Calculated properties

At the DFT-PBEsol level, Zr3VMo2Ge4 [Amm2] shows a ΔE$_{f}$ of -0.6 eV per atom.